Calculated properties

Crystal; Space group; Theory; Average distance between Te and its 3 nearest neighbours [Å]; Average distance between Se and its 3 nearest neighbours [Å]
ordered Bi2Te0.5Se2.5; Cm; r2SCAN+D3(BJ); 3.021; 2.943